r2SCAN run on ErScS₃ (space group Pnma), (121) facet finished: γ_surf = 0.7 J/m2